Simulation summary

CH3CH2C* on γ-TiAl(110) with Al termination; rev-vdW-DF2 (remark: this method missed its lab check); formation energy relative to CH4(g) and H2(g) 2.00 eV